First-principles data

## InGaZnO4 in a low-density amorphous state at 5.24 g/cm³, O atom (bonded to 1 In, 1 Ga and 1 Zn at 1.86 to 2.21 Å), defect-free, quenched sample 5
r²SCAN results
remark: such values missed their lab check; a learned potential made the glass
nuclear quadrupole coupling constant C_Q of ¹⁷O: 5.29 MHz
quadrupolar asymmetry: 0.62

## gaseous CuClBr, name: bromochlorocopper
PBE0-D3(BJ)//ωB97X-D3(BJ) results
remark: not checked against measurements; the double hybrid and the other functionals disagree
vertical electron affinity: 3.91 eV
adiabatic electron affinity (AEA): 3.94 eV
vertical detachment energy of the anion: 4.07 eV

## Pt2Si [I4/mmm]
PBEsol results
a-axis lattice constant: 3.9302 Å
c-axis lattice parameter: 5.9413 Å
measured: a = 3.933, c = 5.91 Å (tetragonal)

## 4H-SiC [P63mc], Mg–Mg defect pair (Mg_{Si}–Mg_{Si}), 4H polytype, charge -1, C1 but nearly Cs symmetry, local vibrational mode: the highest of 3, mostly of atoms other than the defect's Mg, in a phonon gap
HSE06 at r2SCAN's lattice results
remark: its lab check passed, but had no case like this; the ground state's spin is unsure
harmonic frequency: 723 1/cm

## reaction CO* → C* + O* on Rh(111) precovered with 4.0 CHC per nm², 1.01 nm² cell
harmonic transition-state theory on optB88-vdW//rev-vdW-DF2 results
remark: the same calculation in rev-vdW-DF2 missed its lab check on clean surfaces' barriers; the surface itself rearranges; the barrier may be too high, as the path starts above the reactants' lowest state; the layer rearranges into a higher form than its reference, and a lower one may exist
200 °C forward rate constant, log10(k/s⁻¹): -25.3
300 °C forward rate constant, log10(k/s⁻¹): -18.7
400 °C forward rate constant, log10(k/s⁻¹): -14.1

## Ti(NMe2)4 adsorbed on bare Ir(111), coverage 0.98 per nm², intact
vdW-DF2 results
remark: the same calculation in r2SCAN+rVV10 missed its lab check
adsorption energy (negative if bound): -1.54 eV

## Ni(CH3N(CH3)CH2C(CH3)O) adsorbed on Ni/Si-terminated NiSi(010) (axes b < a < c)
RPBE//rev-vdW-DF2 results
remark: the same calculation in rev-vdW-DF2 missed its lab check
formation energy (reference states: Ni(s), CH4(g), H2O(g), NH3(g), H2(g)): 4.89 eV

## wurtzite Al0.83Sc0.17N with charge-compensating vacancies on 2.08% of cation sites and 2.08% of N sites, stress-free, one quasi-random Al39Sc8N47 cell, uniform polarization reversal through the layered hexagonal structure
r2SCAN+rVV10 results
remark: not checked against measurements
ΔE_sw (switching barrier): 117.0 meV per formula unit
reaction energy of polarization switching, E_final − E_initial, without dopant rearrangement: 2.7 meV per formula unit